First-principles data

cubic TiRh7 (Fm-3m) | r²SCAN | V/N 14 Å3/atom
orthorhombic Ti6FeZn5 (Immm) | r²SCAN | V/N 15 Å3/atom
hexagonal MgAg2Ga (P63/mmc) | r²SCAN | V/N 18 Å3/atom
monoclinic CsCuRhBr6 (C2) | r2SCAN+rVV10 | V/N 33 Å3/atom